Computed values

crystal & space group & theory & result \\
\hline
EuAcAl3O7 & P21 & DFT-r2SCAN & formation energy -3.42 eV per atom \\
ScFe2Si2 & Pbcm, #57 & DFT-r2SCAN & field gradient Vzz (Sc) 1.93 ×10²¹ V/m²; field gradient's asymmetry (Sc) 0.17; quadrupole coupling size (Sc) 10.3 MHz; highest NQR line (Sc) 2.19 MHz \\
B2 LaIn & - & DFT-r2SCAN & interband ε2 (3 eV) 9.3; interband ε2 (5 eV) 5.0 \\
FrCmTe2 & R-3m, #166 & DFT-HSE06 & calculated least direct gap 2.05 eV; calculated band gap with spin-orbit coupling 1.70 eV \\